Within HISS, a near-interface F-decorated C_Si defect in the polar-face SiO2/4H-SiC stack (distance from interface 1 5.8 Å, within 4H-SiC, (0001) Si-face in contact with SiO2) (remark: one site in one model; not checked against measurements) is found to have a binding energy (positive if bound) relative to a free F atom (charge +1 before and after) of 1.39 eV, a binding energy (positive if bound) relative to a free F atom (charge 0 before and after) of -0.62 eV, a binding energy (positive if bound) relative to a free F atom (Fermi level at mid-gap of 4H-SiC) of -0.31 eV and a binding energy (positive if bound) relative to a free F atom (Fermi level at the CBM of 4H-SiC) of 1.07 eV.
Within r2SCAN+rVV10, the etch step (*O)TiF3 + H2O(g) → *OH + TiF3(OH)(g) (H2O breaking the last Ti-O back bond; once the site has reacted with 2 HF; Ti in place of the reacting Si atom; the site also has a dative bond to *OH) on α-cristobalite SiO2(101) with 4.9 single silanols per nm² (1.63 nm² cell) (remark: this method missed its lab check on barriers; a higher saddle may lie on the way; the saddle covers only a later part of the step) is found to have an activation barrier (from the adsorbed state) of 0.87 eV, a transition-state energy (relative to the separated reactants) of 0.25 eV and an overall barrier (largest rise from any state to a later one, desorption included) of 1.45 eV.
Within r2SCAN, an O atom (bonded to 3 In and 1 Zn at 1.95 to 2.23 Å) in amorphous In-Ga-Zn-O (In:Ga:Zn = 2:1:2) (defect-free, melt-quenched sample 7) (remark: such values missed their lab check; a learned potential made the glass) is found to have a quadrupole coupling C_Q of ¹⁷O of -1.99 MHz and a field-gradient asymmetry η of 0.72.
Vacancy-assisted diffusion of substitutional Mg on Au sites in fcc Au (path: the lowest for long-range travel) was studied in RPBE, where its migration barrier equals 0.46 eV.
Within HSE06, V_Si near the interface of HfO2/SiO2 on Si(001) (in Si, 3.0 Å from interface 1 (upper Si(001) face in contact with SiO2), site coordinated by 4 Si) (remark: one site in one model; a nearby site is lower; a lower state of another sort isn't counted; this method missed its lab check) is found to have a vertical level above valence band of Si (charge 0 to -1) of 1.12 eV, a relaxation energy after the vertical transition (charge 0 to -1) of 0.50 eV, a vertical level above valence band of Si (charge -1 to 0) of 0.32 eV, a relaxation energy after the vertical transition (charge -1 to 0) of 0.30 eV and a mass-weighted displacement ΔQ between the charge states (0/-1) of 7.1 amu^½ Å.
Within HSE06, H-adatom-decorated Y_W in isolated 1L 2H-WS2 (remark: the same atoms are lower as another defect; a charge is only barely stable; such values missed their lab check) is found to have a transition level above valence band (+1/0) of 0.04 eV, a transition level below conduction band (+1/0) of 2.32 eV and a transition level relative to the vacuum level (+1/0) of -6.07 eV.
Within LAK on r2SCAN geometries, an In atom (bonded to 6 O; 3.76 Å from the defect) at an O vacancy (charge 0; the missing O was bonded to 2 In and 1 Ga; nearest metals In at 1.6 Å, Ga at 1.6 Å, In at 2.3 Å, In at 3.2 Å and Ga at 3.5 Å) in amorphous InGaO_x (In/Ga = 3/1) (remark: such values missed their lab check, which had only other elements; a learned potential made the glass) is found to have a quadrupole coupling C_Q of ¹¹⁵In of -138 MHz.
A C atom (bonded to 3 H and N; one of 2 alike) of intact adsorbed HNMe2 on bare Co(0001) surface (adsorbed at an areal density of 1.19/nm²) was studied in PBEsol ΔSCF on r2SCAN+rVV10 geometries (remark: its lab check passed, but had no case like this), where its core-level C 1s binding energy (from the Fermi level, calibrated to one measured line) equals 285.59 eV.
Within optB88-vdW//rev-vdW-DF2, the reaction Ir(acac)(CO)* → Ir(acac)* + CO* on Ir(100) (acac: acetylacetonate) (remark: the same calculation in rev-vdW-DF2 missed its lab check) is found to have an activation barrier from the adsorbed reactant of 0.30 eV.
A free-standing 0.63 nm thick (110) film of PtAl2 in Fm-3m (3 atomic layers, 300 K, current along [1-10], by projection on atomic spheres) was studied in r2SCAN, where its share of the ballistic conductance (layer 1 from the top, Al/Pt) equals 31.1 % and its share of the ballistic conductance (layer 2 from the top, Al/Pt) equals 37.7 %.
Within HISS, the N_O defect in Mg1 O1 in Fm-3m, cubic (spin magnetic moments of 1 and 0 μB in charge states +4 and +3, respectively) (remark: it has rearranged away from the named sites; an unsure charge correction; such values missed their lab check) is found to have a relaxation energy (charge +4, from the geometry of charge +3) of 1.74 eV, a Huang Rhys factor (charge +4, from the geometry of charge +3) of 23, an effective phonon energy (charge +4, along the +4/+3 configuration coordinate) of 73 meV, a relaxation energy (charge +3, from the geometry of charge +4) of 1.77 eV, a Huang Rhys factor (charge +3, from the geometry of charge +4) of 25 and an effective phonon energy (charge +3, along the +4/+3 configuration coordinate) of 66 meV.
Within ωB97M-V/C-PCM//B3LYP-D4, the aqueous Zr(OH)2F-OZr(OH)3 + HF reaction (Zr–O cleavage, ZrO2 cluster model) (microsolvated by 3 extra waters, 1 mol/L etchant, metal binds the entering ligand first) (remark: this method missed its lab check; includes the metal's uptake of water; the metal may hold too few waters; forms with a further bridge, which can be much lower, were left out) is found to have a Gibbs energy of the first transition state relative to the separated reactants (Zr-F forms, 25 °C) of -96.1 kJ/mol, a Gibbs energy of the first intermediate relative to the separated reactants (with the bond whole and a new group other than water on the metal, 25 °C) of -181.2 kJ/mol, a Gibbs energy of the second transition state relative to the separated reactants (2 H transfers, 25 °C) of -117.0 kJ/mol, a Gibbs energy of the second intermediate relative to the separated reactants (with the bond whole and a new group other than water on the metal, 25 °C) of -183.3 kJ/mol and a Gibbs energy of the third transition state relative to the separated reactants (Zr-O breaks, 25 °C) of -122.9 kJ/mol.
thermal ALD of CuAl2 on Al/Cu-terminated θ-CuAl2(101) from Cu(P(CH3)3)Cp, then Al(CH3)2Cl, then H2 (doses: 10 Pa for 2 s then 100 Pa for 10 s then 100 Pa for 10 s, with 5 s purges) was studied in a mean-field microkinetic model on optB88-vdW//rev-vdW-DF2 (worse than guessing on published processes) (remark: this model missed its lab check; the precursor already loosens a ligand as it lands; the model has no sink for the precursor's carbon, so any that stays limits growth; saturation is unsure, as dense layers rebuild the surface; self-limited growth, off the film's composition, with solid C favoured), where its net Al growth per cycle (200 °C) equals 0.056 atoms/nm², its net Cu growth per cycle (200 °C) equals 4.2 atoms/nm², its net Al growth per cycle (300 °C) equals 0.00 atoms/nm² and its net Cu growth per cycle (300 °C) equals 4.1 atoms/nm².
Within rev-vdW-DF2, SiH3SiHSiH3 on the Co/Si-terminated (100) surface of CoSi at an initial Cl coverage of 8.5 atoms nm⁻² (surface cell area 1.17 nm²) (remark: the surface itself rearranges; the layer rearranges into a higher form than its reference, and a lower one may exist) is found to have a shortest bond from adsorbate Si to surface Co of 2.31 Å, a shortest bond from adsorbate Si to surface Si of 2.57 Å, a shortest bond from adsorbate H to surface Co of 1.55 Å, a longest Si-H bond length within the adsorbate of 1.73 Å and a longest Si-Si bond length within the adsorbate of 2.47 Å.
Within HSE06-D3//r2SCAN+rVV10, ZrCl4 on fluorinated wurtzite ZnO(0001) (5.6 bridging F/nm²) (non-dissociative adsorption, θ = 0.92 nm⁻²) (remark: not checked against measurements; the slab has an unscreened polarization field; at best metastable, as a reacted form is lower in r2SCAN+rVV10; a bond of the surface opens) is found to have an adsorption energy (negative if bound) of -3.14 eV.
Si in place of one Ti atom 0.2 Å below the TiN(100) surface was studied in r2SCAN+rVV10 on rescaled rev-vdW-DF2 geometries (remark: the same calculation in rev-vdW-DF2 missed its lab check on pure metals; reference state: run without spin, though it may be magnetic), where its segregation energy (from the like site 4.2 Å deep, negative if this site is favored) equals -0.29 eV.
S-adsorbed Al(100) (θ = 12.6 S/nm², initially adsorbate-free surface) (1.27 nm² surface cell) was studied in r2SCAN+rVV10 (remark: a rebuilt layer, which a real surface needn't reach; from a provisional projection), where its mean S-Al ICOHP (added S bonded to 3 Al) equals -4.75 eV and its mean S-Al bond order ICOBI (added S bonded to 3 Al) equals 0.67.
a Se vacancy with added NH near the interface of amorphous HfO2 on monolayer WSe2 (1.6 Å inside the WSe2 monolayer, measured from interface 1) was studied in HSE06+D3(BJ) (remark: one site in one model; the passivant doesn't stay bonded at the defect), where its net spin moment (charge state +2) equals 0.00 μB.
Within r2SCAN with a full core hole, an O atom (neighbours Ga at 1.87 Å (which has 4 O), Ga at 1.88 Å (4 O), Ga at 1.91 Å (4 O)) in amorphous GaZnO_x (Ga/Zn = 1/2) (non-defective cell, melt-quench realization 3, spectrum broadened by 1 eV, photon energies calibrated using the experimental ZnO peak) (remark: not checked against measurements; a learned potential made the glass) is found to have a peak cross-section of the O K-edge absorption (1st of 2 peaks) of 1.42 Mb and a peak cross-section of the O K-edge absorption (2nd of 2 peaks) of 0.33 Mb.
Within PBEsol ΔSCF on r2SCAN+rVV10 geometries, a surface Pd atom (bonded to 9 Pd, and to Si of the adsorbate; level with the adsorbate-free surface's top heavy atom) beside the adsorbed product of the step SiH4 → SiH3* + H* on bare Pd(111) surface (adsorbed at an areal density of 0.95/nm²) (remark: its lab check passed, but had no case like this; the product may have lower forms) is found to have a core-level Pd 3d5/2 binding energy (from the Fermi level, calibrated to one measured line) of 335.67 eV and a core-level Pd 3d5/2 binding-energy shift (relative to the substrate's own line) of 0.59 eV.
Within r2SCAN+rVV10, an unsupported ultrathin film of rutile-phase GeO2 (P42/mnm) consisting of 6 cation planes parallel to (110) ((2×1) slab cell, clean, 2 Sc-for-Ge substitution and 1 V_O per 36 Å² surface unit cell, dopants at the slab centre) (remark: not checked against measurements) is found to have a solution energy (taking up bixbyite Sc2O3 and giving off rutile GeO2) of 1.617 eV per Sc and a magnitude of the change on doping in the vacuum-level step of 0.71 eV.
F occupying the oxygen site in amorphous 1:3:2 In-Ga-Zn oxide (O site with Ga–O = 1.84 Å, Zn–O = 1.88 Å and In–O = 2.22 Å before defect formation) was studied in HSE06 (relaxed in HSE06) (remark: a learned potential made the glass; not checked against measurements; one site in one model), where its Fermi level, counted upwards from the conduction band minimum, at which the ion takes two electrons and parts into a neutral O vacancy and a distant ion (charge +1) equals 0.22 eV.
Within HSE06, wurtzite ZnO with Sc on 8.33% of the cation sites and compensating vacancies on 4.17% of the cation sites (stress-free, one quasi-random Zn42Sc4O48 cell) (remark: the same calculation in r2SCAN+rVV10 missed its lab check) is found to have an optical permittivity perpendicular to c of 3.62 and an optical permittivity along c of 3.66.
Within LDA on r2SCAN+rVV10 geometries, a free-standing (-111) film of 6 cation layers cut from monoclinic (P21/c) Hf0.5Zr0.5O2 (Hf and Zr in alternate planes, bare, doped with 1 Ba for Hf and 1 O vacancy per 44 Å² cell, dopants in the outermost cation layer) (remark: the same calculation in r2SCAN+rVV10 missed its lab check) is found to have a segregation energy from the film's middle (negative if favorable) of -2.917 eV per Ba.